Simulation summary

r2SCAN+SOC predicts that the (10-10) surface of SrPtZn in P-62m (12.5 Å film) has a N(E) within ~0.2 eV of E_F of 0.308 states/eV per atom.

r2SCAN+rVV10 predicts that v_{Se}[0] (site 1 of 5) in ordered Sn0.6Ge0.4Se2 in No. 164 (45-atom cell, from the pure elements) (remark: doubtful: it relaxed to a cell whose proportions differ from the given one's by over 8%) has a ΔE_f of 1.99 eV.

HISS gives the NaYSSe(11-20) surface in No. 160 (4.0 Å film) a calculated minimum direct energy gap of 4.160 eV.

In experiments on Nb3B4 (Immm), the work function is 3.89 eV (298 K). HSE06 gives the Nb3B4(010) surface in No. 71 (8.2 Å film) a work function Φ of 4.43 eV.

HSE06+D3(BJ) predicts that a two-dimensional (2D) nanosheet of UNI in No. 129 (2 layers) (remark: doubtful) has a calculated energy gap of 1.01 eV.

LDA gives a neutral Sb vacancy (site 3 of 5) in Al6AsSb5 in Cm (48-atom cell, from the pure elements) (remark: doubtful: it includes the strain energy of another functional's geometry) a ΔE_f of 3.59 eV.

PBEsol predicts that Se_{S} (3-fold site) in LiMn3S4F2 in No. 164 (1 in 12) has a N(E) within ~0.4 eV of E_F of 0.316 states/eV per atom, a spin polarisation near the Fermi level of 64.03 %, a M_tot per cell of 35.92 Bohr magnetons and a highest spin moment of any atom of 4.519 Bohr magnetons.

HSE06 gives ZrTi2Pd4Sb4 in I-42m a calculated energy gap of 1.05 eV.

LDA predicts that La2PbO5 in No. 55 has a CBM effective mass of 0.30 m₀.

PBEsol predicts that v_{Pb}[0] (site 1 of 3) in ordered PbS0.75Te0.25 in No. 38 (32-atom cell, from the pure elements) has a ΔE_f of 2.06 eV.

PBEsol predicts that a (111) thin film of Cs2MnBr6 (about 12 Å thick (on the ordered crystal's own axes), with Tl for the outermost Cs) has a highest spin moment of any atom of 2.915 Bohr magnetons.

PBEsol gives the Ca2Ir2Ga(100) surface in No. 71 (4.0 Å film) a N(E) within ~0.2 eV of E_F of 0.844 states/eV per atom.